DFT results

According to RPBE, Sb substitutional for Si at the C11b WSi₂ (211) twin boundary (one impurity atom per 0.85 nm²) (remark: not checked against measurements) has a segregation energy at the most stable site, relative to a substitutional site in bulk WSi₂ (negative = favorable segregation) of -1.25 eV.